Relaxed structures from a DFT study of Fe on Ga's site next to interstitial Be in GaN (P63mc)

They can include metastable forms and reference structures, such as a clean host or a free molecule. Learned potentials proposed many of the starting structures, and made any amorphous part.

A periodic cell (BeFeGa149N150, charge +2, net moment 5 μB), relaxed in HSE06:
301
Lattice="15.9242 0 0 -7.9621 13.7908 0 0 0 15.534" pbc="T T T"
Ga -0.004 1.841 -0.001
Ga 3.182 1.844 -0.001
Ga 6.371 1.844 -0.001
Ga 9.557 1.841 0
Ga -1.593 4.593 -0.001
Ga 11.145 4.593 -0.001
Ga 0.003 7.35 -0.001
Ga 9.549 7.35 -0.001
Ga -1.589 10.11 -0.002
Ga 1.598 10.112 -0.001
Ga 7.955 10.111 -0.001
Ga -3.185 12.876 -0.001
Ga 3.188 12.873 0
Ga 6.365 12.872 -0.001
N -0.003 1.84 1.952
N 3.182 1.842 1.954
N 6.372 1.842 1.953
N 9.556 1.84 1.952
N 12.739 1.839 1.951
N -1.593 4.594 1.952
N 1.592 4.597 1.95
N 4.776 4.596 1.951
N 7.961 4.597 1.951
N 11.146 4.595 1.952
N -3.186 7.347 1.95
N 0.001 7.351 1.954
N 3.184 7.354 1.951
N 6.368 7.354 1.951
N 9.552 7.352 1.954
N -4.782 10.111 1.958
N -1.588 10.111 1.957
N 1.596 10.113 1.954
N 4.777 10.112 1.95
N 7.958 10.113 1.954
N -6.377 12.875 1.95
N -3.185 12.876 1.957
N 0.006 12.875 1.951
N 3.187 12.872 1.952
N 6.367 12.872 1.952
Ga 1.587 0.924 2.581
Ga 4.777 0.934 2.568
Ga 7.966 0.925 2.581
Ga 11.149 0.92 2.584
Ga 14.329 0.92 2.584
Ga 0 3.677 2.583
Ga 3.183 3.682 2.584
Ga 6.369 3.682 2.584
Ga 9.553 3.678 2.583
Ga 12.739 3.675 2.584
Ga -1.591 6.429 2.581
Ga 1.596 6.432 2.584
Ga 4.776 6.435 2.583
Ga 7.957 6.433 2.583
Ga 11.144 6.429 2.581
Ga -3.184 9.182 2.554
Ga 0.013 9.186 2.568
Ga 3.189 9.191 2.584
Ga 6.364 9.191 2.583
Ga 9.542 9.187 2.57
Ga -4.787 11.958 2.554
Ga -1.583 11.957 2.556
Ga 1.599 11.953 2.581
Ga 4.777 11.951 2.583
Ga 7.955 11.953 2.581
N 1.59 0.92 4.539
N 4.777 0.934 4.539
N 7.963 0.921 4.539
N 11.147 0.92 4.539
N 14.331 0.919 4.539
N 0 3.678 4.538
N 3.183 3.677 4.541
N 6.369 3.678 4.541
N 9.552 3.679 4.538
N 12.739 3.677 4.539
N -1.593 6.433 4.539
N 1.591 6.435 4.541
N 4.775 6.435 4.539
N 7.96 6.435 4.541
N 11.146 6.434 4.54
N -3.181 9.186 4.524
N 0.013 9.186 4.539
N 3.185 9.193 4.541
N 6.368 9.192 4.541
N 9.545 9.188 4.545
N 4.777 11.95 4.538
N -4.782 11.959 4.524
N -1.586 11.956 4.527
N 1.594 11.953 4.539
N 7.96 11.952 4.54
Ga -4.794 10.104 5.07
Ga -1.566 10.099 5.073
Ga -3.184 12.901 5.073
Ga -0.007 1.842 5.169
Ga 3.174 1.846 5.168
Ga 6.38 1.847 5.168
Ga 9.561 1.843 5.17
Ga 12.739 1.839 5.172
Ga -1.593 4.589 5.169
Ga 1.59 4.596 5.173
Ga 4.776 4.598 5.172
Ga 7.962 4.596 5.174
Ga 11.146 4.59 5.17
Ga -3.185 7.339 5.159
Ga 0.001 7.342 5.168
Ga 9.551 7.339 5.168
Ga 3.185 7.353 5.172
Ga 6.366 7.353 5.173
Ga 1.605 10.118 5.168
Ga 4.776 10.114 5.174
Ga 7.947 10.118 5.168
Ga -6.384 12.879 5.159
Ga 0.015 12.88 5.16
Ga 3.191 12.875 5.17
Ga 6.363 12.875 5.17
Be -3.166 11.044 6.877
N -0.008 1.845 7.125
N 3.19 1.809 7.127
N 6.365 1.811 7.126
N 9.564 1.846 7.125
N 12.739 1.839 7.127
N -1.591 4.587 7.125
N 1.591 4.596 7.129
N 4.775 4.591 7.126
N 7.958 4.593 7.129
N 11.146 4.585 7.125
N -3.187 7.302 7.123
N -0.023 7.375 7.127
N 3.178 7.356 7.126
N 6.369 7.355 7.126
N 9.568 7.362 7.129
N 1.566 10.123 7.126
N 4.772 10.112 7.129
N 7.975 10.121 7.129
N -4.59 10.221 7.097
N -1.735 10.205 7.111
N -3.176 12.702 7.111
N -6.416 12.896 7.123
N 0.052 12.901 7.123
N 3.196 12.876 7.125
N 6.359 12.877 7.125
Fe 9.591 9.215 7.74
Ga 1.567 0.948 7.774
Ga 4.779 0.918 7.764
Ga 11.153 0.923 7.767
Ga 14.325 0.924 7.768
Ga 7.988 0.951 7.775
Ga -0.001 3.677 7.767
Ga 3.186 3.676 7.764
Ga 6.364 3.675 7.765
Ga 9.553 3.678 7.767
Ga 12.739 3.67 7.768
Ga -1.58 6.399 7.774
Ga 1.591 6.438 7.764
Ga 4.774 6.434 7.763
Ga 7.955 6.435 7.766
Ga 11.133 6.397 7.776
Ga 0 9.196 7.764
Ga 3.18 9.19 7.765
Ga 6.366 9.188 7.766
Ga 1.633 11.959 7.775
Ga 4.777 11.951 7.767
Ga 7.921 11.959 7.777
Ga -3.179 9.012 7.889
Ga -4.932 12.048 7.889
Ga -1.423 12.05 7.897
N 1.588 0.918 9.722
N 4.776 0.897 9.702
N 7.965 0.919 9.722
N 11.146 0.919 9.719
N 14.331 0.919 9.719
N -0.001 3.677 9.717
N 3.184 3.671 9.713
N 6.366 3.671 9.714
N 9.553 3.678 9.717
N 12.739 3.677 9.719
N -1.596 6.433 9.722
N 1.586 6.439 9.713
N 4.775 6.434 9.714
N 7.962 6.436 9.715
N 11.147 6.432 9.723
N -0.02 9.205 9.702
N 3.177 9.195 9.714
N 6.37 9.194 9.715
N 9.568 9.201 9.697
N 1.593 11.955 9.722
N 4.776 11.95 9.717
N 7.959 11.954 9.723
N -3.185 9.176 9.775
N -4.793 11.961 9.775
N -1.576 11.962 9.779
Ga -0.008 1.843 10.362
Ga 3.181 1.839 10.357
Ga 6.372 1.839 10.358
Ga 9.561 1.844 10.362
Ga 12.739 1.838 10.359
Ga -1.592 4.588 10.362
Ga 1.591 4.596 10.354
Ga 4.775 4.596 10.354
Ga 7.96 4.595 10.355
Ga 11.145 4.587 10.363
Ga -3.186 7.317 10.402
Ga 9.552 7.349 10.355
Ga -0.002 7.352 10.357
Ga 3.183 7.354 10.354
Ga 6.366 7.353 10.355
Ga -4.786 10.108 10.396
Ga -1.585 10.109 10.398
Ga 1.593 10.115 10.358
Ga 4.774 10.113 10.355
Ga 7.955 10.114 10.355
Ga -6.404 12.889 10.402
Ga -3.185 12.88 10.398
Ga 0.034 12.891 10.405
Ga 3.193 12.875 10.362
Ga 6.36 12.874 10.363
N -0.001 1.839 12.31
N 3.186 1.835 12.305
N 6.366 1.835 12.305
N 9.554 1.839 12.31
N 12.739 1.838 12.309
N -1.593 4.596 12.31
N 1.592 4.597 12.304
N 4.776 4.596 12.303
N 7.96 4.596 12.305
N 11.145 4.595 12.31
N -3.186 7.348 12.333
N -0.002 7.358 12.305
N 3.183 7.354 12.303
N 6.368 7.354 12.304
N 9.554 7.356 12.304
N -4.778 10.113 12.328
N -1.594 10.113 12.329
N 1.588 10.112 12.305
N 4.775 10.112 12.305
N 7.963 10.112 12.304
N -6.376 12.874 12.333
N -3.186 12.87 12.329
N 0.005 12.874 12.335
N 3.185 12.871 12.31
N 6.368 12.871 12.31
Ga 11.148 0.92 12.948
Ga 14.33 0.92 12.948
Ga 0 3.678 12.946
Ga 3.184 3.679 12.942
Ga 6.367 3.679 12.942
Ga 9.552 3.678 12.947
Ga 12.738 3.676 12.948
Ga 1.594 6.434 12.942
Ga 4.775 6.435 12.942
Ga 7.958 6.434 12.942
Ga 3.185 9.191 12.942
Ga 6.366 9.191 12.942
Ga 4.776 11.95 12.947
Ga 1.589 0.928 12.955
Ga 4.776 0.926 12.956
Ga 7.964 0.929 12.956
Ga -1.586 6.429 12.955
Ga 11.138 6.429 12.955
Ga -3.186 9.188 12.964
Ga 0.006 9.19 12.956
Ga 9.546 9.189 12.953
Ga 1.601 11.949 12.956
Ga 7.952 11.948 12.955
Ga -4.783 11.954 12.964
Ga -1.588 11.954 12.965
N 1.592 0.923 14.902
N 4.776 0.922 14.904
N 7.962 0.923 14.903
N 11.146 0.919 14.898
N 14.331 0.919 14.898
N 0 3.678 14.897
N 3.184 3.678 14.894
N 6.368 3.678 14.894
N 9.553 3.678 14.897
N 12.738 3.677 14.898
N -1.59 6.433 14.902
N 1.592 6.435 14.894
N 4.776 6.435 14.894
N 7.96 6.435 14.894
N 11.143 6.433 14.902
N -3.186 9.192 14.911
N 0.002 9.192 14.904
N 3.184 9.192 14.894
N 6.368 9.192 14.894
N 9.551 9.192 14.903
N 1.595 11.95 14.903
N 7.958 11.949 14.902
N -4.779 11.952 14.911
N -1.592 11.952 14.911
N 4.776 11.95 14.897
Ga 12.739 1.838 15.532
Ga 1.592 4.597 15.53
Ga 4.776 4.598 15.53
Ga 7.96 4.597 15.53
Ga -3.186 7.346 15.53
Ga 3.185 7.354 15.529
Ga 6.367 7.354 15.529
Ga -4.783 10.11 15.532
Ga 4.776 10.112 15.53
Ga -6.378 12.875 15.53
Ga 0.007 12.876 15.531

A periodic cell (BeFeGa149N150, charge +1, net moment 4 μB), relaxed in HSE06:
301
Lattice="15.9242 0 0 -7.9621 13.7908 0 0 0 15.534" pbc="T T T"
Ga -0.003 1.841 -0.001
Ga 3.184 1.845 0.001
Ga 6.371 1.844 0.001
Ga 9.557 1.841 0
Ga 12.74 1.838 -0.001
Ga -1.592 4.592 0
Ga 11.146 4.593 0
Ga 9.55 7.35 0.001
Ga 0.003 7.352 0.002
Ga -1.587 10.109 0.001
Ga 1.596 10.111 0.002
Ga 7.956 10.11 0.001
Ga 3.188 12.872 0
Ga 6.366 12.872 -0.001
N -0.004 1.84 1.95
N -6.374 12.873 1.948
N 6.365 12.873 1.95
N 3.184 1.843 1.952
N 6.372 1.842 1.955
N 9.556 1.84 1.953
N 12.739 1.838 1.952
N -1.593 4.594 1.952
N 1.592 4.598 1.951
N 4.777 4.597 1.952
N 7.961 4.597 1.952
N 11.146 4.594 1.953
N -3.185 7.345 1.95
N 0.001 7.354 1.956
N 3.184 7.355 1.953
N 6.369 7.354 1.952
N 9.552 7.35 1.955
N -4.78 10.11 1.954
N -1.588 10.11 1.954
N 1.593 10.112 1.956
N 4.776 10.112 1.951
N 7.957 10.11 1.952
N -3.184 12.874 1.954
N 0.008 12.876 1.95
N 3.187 12.872 1.952
Ga 1.589 0.924 2.577
Ga 4.777 0.929 2.573
Ga 7.965 0.924 2.584
Ga 11.148 0.92 2.586
Ga 14.33 0.919 2.586
Ga 0 3.677 2.585
Ga 3.184 3.681 2.587
Ga 6.369 3.68 2.588
Ga 9.553 3.678 2.586
Ga 12.739 3.675 2.586
Ga -1.591 6.429 2.583
Ga 1.594 6.433 2.587
Ga 4.777 6.435 2.586
Ga 7.959 6.433 2.588
Ga 11.144 6.43 2.584
Ga -3.184 9.183 2.559
Ga 0.005 9.19 2.581
Ga 3.187 9.192 2.587
Ga 6.366 9.192 2.587
Ga 9.545 9.188 2.573
Ga -4.784 11.955 2.568
Ga -1.583 11.956 2.559
Ga 1.598 11.953 2.583
Ga 4.778 11.951 2.585
Ga 7.955 11.952 2.577
N 1.59 0.928 4.525
N 4.777 0.93 4.537
N 7.963 0.922 4.54
N 11.147 0.92 4.54
N 14.331 0.919 4.54
N 0.001 3.679 4.538
N 3.184 3.679 4.542
N 6.369 3.677 4.544
N 9.552 3.678 4.54
N 12.738 3.677 4.54
N -1.591 6.431 4.539
N 1.59 6.437 4.544
N 4.776 6.436 4.541
N 7.961 6.435 4.544
N 11.144 6.433 4.54
N -3.181 9.179 4.517
N 0 9.193 4.55
N 3.181 9.194 4.544
N 6.367 9.193 4.542
N 9.544 9.188 4.537
N 4.776 11.95 4.538
N 7.953 11.948 4.525
N -4.78 11.953 4.531
N -1.578 11.955 4.517
N 1.596 11.952 4.539
Ga -4.791 10.093 5.098
Ga -1.59 10.111 5.107
Ga -3.175 12.892 5.098
Ga -0.003 1.84 5.173
Ga 3.174 1.841 5.17
Ga 6.374 1.842 5.176
Ga 9.558 1.842 5.172
Ga 12.74 1.838 5.175
Ga -1.592 4.589 5.172
Ga 1.59 4.596 5.176
Ga 4.776 4.598 5.176
Ga 7.961 4.597 5.177
Ga 11.146 4.591 5.172
Ga -3.184 7.339 5.16
Ga -0.003 7.348 5.172
Ga 9.553 7.349 5.176
Ga 3.185 7.354 5.175
Ga 6.368 7.355 5.176
Ga 1.597 10.118 5.172
Ga 4.776 10.114 5.176
Ga 7.954 10.12 5.17
Ga -6.39 12.882 5.16
Ga 0.013 12.878 5.16
Ga 3.191 12.874 5.172
Ga 6.366 12.872 5.173
Be -3.296 11.096 6.985
N 3.188 1.815 7.125
N 6.355 1.81 7.132
N 9.561 1.847 7.127
N 12.735 1.84 7.128
N -0.018 1.862 7.126
N -1.592 4.587 7.126
N 1.592 4.601 7.131
N 4.775 4.594 7.128
N 7.959 4.598 7.132
N 11.142 4.586 7.127
N -3.179 7.283 7.12
N -0.024 7.378 7.13
N 3.18 7.357 7.128
N 6.371 7.357 7.128
N 9.572 7.381 7.132
N -4.63 10.133 7.094
N 1.56 10.121 7.13
N 4.773 10.111 7.131
N 7.983 10.122 7.125
N -1.765 10.212 7.122
N -3.129 12.732 7.094
N -6.498 12.945 7.074
N 0.064 12.901 7.12
N 3.193 12.875 7.126
N 6.34 12.875 7.126
Ga 1.561 0.942 7.763
Ga 4.76 0.867 7.756
Ga 7.98 0.949 7.772
Ga 11.15 0.923 7.767
Ga 14.327 0.922 7.764
Ga -0.002 3.681 7.768
Ga 3.188 3.669 7.763
Ga 6.362 3.669 7.764
Ga 9.551 3.679 7.767
Ga 12.738 3.672 7.767
Ga -1.58 6.398 7.776
Ga 1.591 6.442 7.765
Ga 4.777 6.435 7.765
Ga 7.965 6.445 7.764
Ga 11.129 6.404 7.772
Ga -0.023 9.206 7.765
Ga 3.178 9.191 7.765
Ga 6.378 9.194 7.763
Ga 9.59 9.233 7.756
Ga 1.631 11.959 7.776
Ga 4.773 11.951 7.768
Ga 7.926 11.967 7.763
Ga -3.197 9.004 7.87
Ga -1.435 12.056 7.87
Fe -5.027 12.095 7.978
N 1.588 0.917 9.722
N 4.779 0.896 9.705
N 7.966 0.919 9.722
N 11.146 0.919 9.72
N 14.331 0.919 9.718
N 0.001 3.678 9.72
N 3.185 3.671 9.715
N 6.368 3.673 9.715
N 9.553 3.678 9.719
N 12.739 3.677 9.72
N -1.593 6.43 9.724
N 1.588 6.439 9.715
N 4.776 6.435 9.716
N 7.965 6.438 9.715
N 11.148 6.431 9.722
N -0.019 9.204 9.705
N 3.179 9.195 9.715
N 6.375 9.195 9.715
N 9.575 9.203 9.705
N 1.597 11.954 9.724
N 4.776 11.95 9.72
N 7.961 11.956 9.722
N -3.184 9.167 9.769
N -1.57 11.963 9.769
N -4.777 11.951 9.887
Ga -0.003 1.84 10.359
Ga 3.183 1.831 10.351
Ga 6.368 1.836 10.352
Ga 9.559 1.843 10.361
Ga 12.74 1.837 10.357
Ga -1.591 4.587 10.362
Ga 1.593 4.595 10.353
Ga 4.776 4.595 10.352
Ga 7.96 4.597 10.353
Ga 11.145 4.589 10.361
Ga -3.185 7.32 10.399
Ga -0.002 7.353 10.356
Ga 3.185 7.354 10.354
Ga 6.37 7.356 10.352
Ga 9.555 7.357 10.352
Ga -4.781 10.107 10.407
Ga -1.593 10.113 10.387
Ga 1.592 10.115 10.356
Ga 4.779 10.112 10.353
Ga 7.967 10.117 10.351
Ga -6.392 12.884 10.412
Ga -3.182 12.876 10.407
Ga 0.03 12.888 10.399
Ga 3.193 12.874 10.362
Ga 6.366 12.872 10.359
N -0.001 1.84 12.31
N 3.187 1.836 12.306
N 6.369 1.838 12.305
N 9.555 1.839 12.311
N 12.739 1.838 12.308
N -1.592 4.595 12.311
N 1.593 4.597 12.305
N 4.777 4.597 12.304
N 7.962 4.596 12.305
N 11.146 4.595 12.311
N -3.183 7.345 12.333
N -0.001 7.357 12.306
N 3.184 7.355 12.305
N 6.369 7.354 12.304
N 9.554 7.355 12.305
N -4.776 10.099 12.348
N -1.593 10.113 12.326
N 1.59 10.112 12.306
N 4.777 10.111 12.305
N 7.965 10.111 12.306
N -3.172 12.876 12.348
N 0.009 12.874 12.333
N 3.186 12.871 12.311
N 6.367 12.87 12.31
N -6.383 12.878 12.351
Ga 11.148 0.92 12.947
Ga 14.331 0.919 12.945
Ga 0.002 3.677 12.945
Ga 3.186 3.678 12.941
Ga 6.369 3.679 12.941
Ga 9.553 3.678 12.946
Ga 12.739 3.675 12.947
Ga 1.594 6.435 12.943
Ga 4.777 6.435 12.942
Ga 7.96 6.434 12.941
Ga 3.186 9.191 12.943
Ga 6.369 9.192 12.941
Ga 4.778 11.95 12.945
Ga 1.59 0.929 12.958
Ga 4.779 0.927 12.959
Ga 7.963 0.928 12.953
Ga -1.586 6.428 12.955
Ga 11.139 6.429 12.953
Ga -3.183 9.185 12.967
Ga 0.004 9.191 12.953
Ga 9.548 9.187 12.959
Ga 1.602 11.949 12.955
Ga 7.952 11.948 12.958
Ga -4.779 11.952 12.952
Ga -1.585 11.954 12.967
N 1.592 0.925 14.906
N 4.778 0.924 14.908
N 7.962 0.923 14.902
N 11.147 0.919 14.899
N 14.331 0.919 14.897
N 0.001 3.678 14.897
N 3.185 3.679 14.894
N 6.369 3.678 14.895
N 9.553 3.678 14.898
N 12.739 3.677 14.899
N -1.588 6.433 14.903
N 1.593 6.436 14.896
N 4.777 6.435 14.895
N 7.96 6.435 14.895
N 11.143 6.433 14.902
N -3.182 9.189 14.914
N 0.003 9.191 14.902
N 3.185 9.192 14.896
N 6.368 9.192 14.894
N 9.55 9.189 14.908
N 1.596 11.949 14.903
N 4.777 11.95 14.897
N 7.957 11.948 14.906
N -4.777 11.951 14.907
N -1.588 11.951 14.914
Ga 1.593 4.597 15.531
Ga 4.777 4.597 15.531
Ga 7.961 4.597 15.532
Ga -3.185 7.345 15.532
Ga 3.186 7.354 15.532
Ga 6.368 7.354 15.531
Ga -4.781 10.112 15.531
Ga 4.777 10.112 15.531
Ga -6.374 12.873 15.529
Ga -3.186 12.874 15.531
Ga 0.008 12.875 15.532

A periodic cell (BeFeGa149N150, net moment 3 μB), relaxed in HSE06:
301
Lattice="15.9242 0 0 -7.9621 13.7908 0 0 0 15.534" pbc="T T T"
Ga -0.004 1.837 0.001
Ga -3.189 7.353 0.001
Ga 9.553 7.352 0.001
Ga -4.791 10.11 0.007
Ga -6.38 12.862 0.007
Ga -3.191 12.869 0.003
Ga 6.366 12.872 0.001
Ga 7.917 10.087 0.068
N 6.366 1.829 1.95
N 9.55 1.837 1.949
N 4.749 4.536 1.946
N 1.581 4.584 1.95
N 7.98 4.558 1.948
N 6.38 7.093 1.857
N 3.156 7.339 1.942
N -0.017 7.353 1.95
Fe 5.458 8.668 1.867
N 1.525 10.12 1.946
N 4.554 10.255 1.857
N -0.011 12.874 1.95
N 3.16 12.907 1.948
N -0.004 1.836 1.955
N 3.176 1.821 1.951
N 12.737 1.842 1.952
N -1.597 4.595 1.951
N 11.148 4.594 1.952
N -3.189 7.354 1.955
N 9.558 7.354 1.957
N -4.773 10.115 1.961
N -1.613 10.115 1.951
N -6.367 12.875 1.961
N -3.189 12.869 1.956
N 6.37 12.875 1.957
N 7.97 10.118 2.056
Ga 1.588 0.918 2.592
Ga 4.774 0.916 2.589
Ga 7.959 0.918 2.585
Ga 11.138 0.934 2.589
Ga 14.327 0.924 2.59
Ga 3.163 3.648 2.59
Ga -0.009 3.673 2.589
Ga 6.371 3.666 2.581
Ga 9.562 3.664 2.589
Ga 12.738 3.677 2.588
Ga 4.736 6.34 2.617
Ga -1.601 6.431 2.589
Ga 1.567 6.421 2.583
Ga 7.987 6.395 2.582
Ga 11.148 6.43 2.59
Ga -3.188 9.191 2.592
Ga -0.037 9.19 2.59
Ga 3.081 9.207 2.617
Ga 9.584 9.19 2.615
Ga -4.777 11.953 2.597
Ga -1.598 11.952 2.589
Ga 1.582 11.96 2.581
Ga 4.754 11.994 2.582
Ga 7.973 11.98 2.615
Be 6.881 9.489 3.071
N 1.598 0.932 4.546
N 4.78 0.923 4.543
N 7.964 0.921 4.539
N 11.149 0.924 4.543
N 14.334 0.925 4.544
N 0 3.68 4.542
N 3.186 3.681 4.544
N 6.373 3.68 4.537
N 9.559 3.678 4.543
N 12.741 3.679 4.541
N -1.591 6.435 4.542
N 1.593 6.437 4.538
N 7.974 6.439 4.534
N 11.152 6.436 4.544
N -3.172 9.193 4.546
N 0.003 9.194 4.544
N -1.589 11.953 4.543
N 1.595 11.954 4.537
N 4.785 11.962 4.534
N 4.785 6.435 4.555
N 3.187 9.202 4.555
N 9.586 9.2 4.572
N 6.481 9.258 4.604
N -4.769 11.957 4.551
N 7.983 11.977 4.572
Ga 6.39 7.383 5.148
Ga 4.811 10.118 5.148
Ga 0.002 1.843 5.181
Ga 3.19 1.845 5.182
Ga 6.373 1.841 5.175
Ga 9.556 1.84 5.178
Ga 12.741 1.842 5.178
Ga -1.592 4.598 5.179
Ga 1.593 4.598 5.177
Ga 4.783 4.593 5.186
Ga 7.965 4.599 5.174
Ga 11.15 4.597 5.178
Ga -3.181 7.355 5.181
Ga 0.001 7.355 5.177
Ga 3.187 7.357 5.174
Ga 9.564 7.357 5.186
Ga -4.749 10.12 5.193
Ga -1.585 10.116 5.182
Ga 1.591 10.121 5.186
Ga -6.35 12.893 5.193
Ga -3.177 12.876 5.182
Ga 0.003 12.874 5.175
Ga 3.188 12.873 5.174
Ga 6.376 12.88 5.186
Ga 8.046 10.162 5.277
N 0.003 1.841 7.134
N 3.189 1.842 7.134
N 6.373 1.84 7.128
N 9.556 1.84 7.13
N 12.742 1.841 7.131
N -1.591 4.598 7.131
N 1.594 4.598 7.129
N 4.781 4.597 7.133
N 7.965 4.6 7.127
N 11.15 4.598 7.131
N -3.182 7.358 7.134
N 0.001 7.356 7.129
N 3.187 7.357 7.125
N 6.378 7.365 7.113
N 9.561 7.359 7.137
N -4.762 10.12 7.144
N -1.587 10.116 7.134
N 1.594 10.117 7.133
N 4.789 10.116 7.113
N -6.357 12.882 7.144
N -3.179 12.875 7.136
N 0.002 12.874 7.128
N 3.189 12.873 7.127
N 6.376 12.876 7.137
N 7.994 10.132 7.196
Ga 1.598 0.928 7.776
Ga 4.781 0.923 7.769
Ga 7.964 0.921 7.765
Ga 11.149 0.921 7.763
Ga 14.333 0.925 7.77
Ga 0.001 3.68 7.767
Ga 3.186 3.681 7.766
Ga 6.375 3.678 7.763
Ga 9.557 3.679 7.763
Ga 12.741 3.679 7.767
Ga -1.59 6.436 7.767
Ga 1.594 6.437 7.761
Ga 4.786 6.442 7.752
Ga 7.964 6.441 7.761
Ga 11.152 6.435 7.77
Ga -3.175 9.195 7.776
Ga 0.003 9.194 7.766
Ga 3.194 9.199 7.752
Ga 6.379 9.2 7.76
Ga 9.581 9.192 7.792
Ga -4.769 11.957 7.78
Ga -1.588 11.955 7.769
Ga 1.595 11.957 7.763
Ga 4.782 11.952 7.76
Ga 7.973 11.976 7.792
N 1.593 0.921 9.728
N 4.778 0.92 9.722
N 7.962 0.92 9.718
N 11.148 0.922 9.715
N 14.332 0.923 9.721
N -0.001 3.678 9.719
N 3.183 3.677 9.717
N 6.371 3.675 9.713
N 9.557 3.677 9.715
N 12.74 3.678 9.72
N -1.593 6.436 9.72
N 1.589 6.434 9.711
N 4.78 6.435 9.706
N 7.966 6.437 9.715
N 11.15 6.435 9.721
N -3.184 9.195 9.728
N -0.002 9.193 9.717
N 3.185 9.197 9.706
N 6.373 9.196 9.715
N 9.565 9.193 9.735
N -4.777 11.953 9.733
N -1.592 11.953 9.722
N 1.591 11.956 9.713
N 4.78 11.956 9.715
N 7.966 11.962 9.735
Ga 4.778 4.594 10.342
Ga 7.963 4.594 10.345
Ga 3.183 7.355 10.333
Ga 6.371 7.354 10.343
Ga 1.59 10.116 10.342
Ga 4.777 10.115 10.343
Ga 7.968 10.117 10.35
Ga 3.183 12.874 10.345
Ga 0 1.841 10.359
Ga 3.186 1.84 10.358
Ga 6.37 1.839 10.355
Ga 9.554 1.839 10.351
Ga 12.739 1.84 10.355
Ga -1.593 4.597 10.355
Ga 1.592 4.597 10.352
Ga 11.148 4.597 10.355
Ga -3.184 7.355 10.359
Ga 0 7.355 10.352
Ga 9.559 7.355 10.358
Ga -4.774 10.114 10.372
Ga -1.592 10.114 10.358
Ga -6.367 12.875 10.372
Ga -3.183 12.873 10.361
Ga 0 12.873 10.355
Ga 6.372 12.876 10.358
N -0.002 1.838 12.311
N 3.181 1.833 12.31
N 6.367 1.836 12.307
N 9.551 1.838 12.303
N 12.738 1.838 12.307
N -1.595 4.596 12.308
N 1.589 4.594 12.304
N 4.773 4.585 12.292
N 7.961 4.587 12.295
N 11.145 4.597 12.307
N 3.175 7.35 12.282
N 6.368 7.347 12.295
N -3.187 7.354 12.311
N -0.005 7.354 12.304
N 9.558 7.36 12.309
N -4.784 10.111 12.325
N -1.599 10.113 12.31
N 1.58 10.117 12.292
N 4.768 10.117 12.295
N 7.966 10.116 12.298
N -6.375 12.867 12.325
N -3.189 12.87 12.313
N -0.004 12.871 12.307
N 3.176 12.876 12.295
N 6.375 12.873 12.309
Ga 1.588 0.917 12.95
Ga 4.775 0.918 12.946
Ga 7.96 0.919 12.942
Ga 11.143 0.921 12.939
Ga 14.33 0.92 12.946
Ga -0.003 3.676 12.944
Ga 3.18 3.673 12.939
Ga 6.367 3.675 12.938
Ga 9.554 3.674 12.939
Ga 12.737 3.677 12.943
Ga -1.595 6.434 12.944
Ga 1.587 6.433 12.936
Ga 4.763 6.425 12.909
Ga 7.971 6.425 12.916
Ga 11.146 6.435 12.946
Ga -3.19 9.192 12.949
Ga -0.007 9.193 12.939
Ga 3.168 9.187 12.909
Ga 6.372 9.196 12.91
Ga -1.596 11.951 12.946
Ga 1.589 11.951 12.938
Ga 4.772 11.966 12.916
Ga 9.542 9.196 12.962
Ga 7.957 11.941 12.962
Ga -4.78 11.951 12.955
N 1.583 0.91 14.902
N 4.772 0.915 14.898
N 7.958 0.918 14.895
N 11.142 0.925 14.89
N 14.329 0.919 14.899
N -0.006 3.674 14.896
N 3.174 3.666 14.892
N 6.366 3.674 14.893
N 9.556 3.672 14.89
N 12.737 3.677 14.896
N -1.599 6.433 14.896
N 1.582 6.43 14.889
N 4.75 6.409 14.852
N 7.988 6.411 14.861
N 11.145 6.434 14.899
N -3.198 9.191 14.902
N -0.016 9.191 14.891
N 3.148 9.184 14.852
N 6.358 9.188 14.853
N 9.526 9.197 14.926
N -4.784 11.949 14.907
N 7.951 11.927 14.926
N -1.599 11.95 14.898
N 1.587 11.951 14.893
N 4.768 11.988 14.861
Ga 6.378 7.289 15.429
Ga 4.724 10.154 15.429
Ga 3.177 1.83 15.532
Ga 6.365 1.835 15.531
Ga 9.551 1.837 15.53
Ga 12.735 1.838 15.531
Ga -1.596 4.595 15.532
Ga 1.587 4.592 15.529
Ga 4.766 4.584 15.526
Ga 7.965 4.582 15.531
Ga 11.144 4.594 15.531
Ga -0.007 7.353 15.529
Ga 3.177 7.351 15.513
Ga -1.605 10.112 15.532
Ga 1.575 10.11 15.526
Ga -0.006 12.87 15.531
Ga 3.173 12.882 15.531
